BeCdHgS$_3$ (P3m1), S$_\text{Hg}^{0}$ defect, 24-atom supercell, elemental reference states by PBEsol -> ΔE$_f$ 2.4 eV
AlGa$_4$La (Cmcm) by SG4 (remark: doubtful: it includes the strain energy of another functional's geometry) -> formation energy from the elements -0.4 eV atom⁻¹
AgBaF$_5$ (P-1) by SevenNet-l3i5 (machine-learned potential) -> shear modulus (VRH average) 9.15 GPa, E$_{VRH}$ 22.52 GPa, Poisson's ratio from the Hill-averaged bulk and shear moduli 0.230, longitudinal sound velocity v$_l$ (polycrystalline) 2.375 km/s, isotropic aggregate V$_S$ 1.406 km/s, θ$_D$ from the mean sound velocity 178.8 K
Pt$_7$Sb (Fm-3m), Pt$_\text{Sb}^{0}$ defect, simulation box of 32 atoms by PBEsol -> density of states within about 0.4 eV of the Fermi energy 1.188 states/eV per atom
PtV2Te6, neutral Te vacancy (next to 1 Pt and 2 V) in a sheet, 27-atom cell by PBEsol -> density of states within about 0.4 eV of the Fermi energy 0.619 states/eV per atom, degree of spin polarisation around E$_F$ -6.21 %, largest atomic spin magnetic moment 0.743 μ_B
Ag2HfCl6, Pb substituting for Ag in a sheet, 1 in 8 by HSE06 -> electron affinity 3.7 eV
Br$_4$CaRb$_2$ (C2/m) by HSE06 -> lattice parameter a 14.34 angstrom, lattice constant b 4.407 angstrom, c-axis length 9.196 angstrom
Co$_6$ScTi$_5$ (C2/m), Zr$_\text{Ti}$ defect (site 2 of 3), substitution level 1/10 by PBEsol -> density of states within about 0.4 eV of the Fermi energy 1.033 states/eV per atom, degree of spin polarisation around E$_F$ 7.61 %, largest atomic spin magnetic moment 0.662 μ_B
Be$_2$GeP$_4$Si (I-4) by LDA -> calculated maximum bandgap in the neighbourhood of the Fermi energy 0.825 eV, calculated E$_{gap}$ (HOMO-LUMO) 0.825 eV
SrAl2Te4, (100) film, about 12 Å thick (on the ordered crystal's own axes) by WC -> IP 5.4 eV
S$_2$Se$_8$Sn$_4$Zr (P3m1), V$_\text{Sn}^{0}$ defect (site 4 of 4), 45-atom supercell, elemental reference states by r2SCAN+D3(BJ) (remark: doubtful: the cell's symmetry or starting geometry may have kept it from a lower structure) -> ΔE$_f$ 5.6 eV
MgSi$_2$SrZn$_2$(11-20) slab (P-3m1), slab thickness = 8.4 Å by HSE06 -> IP 3.5 eV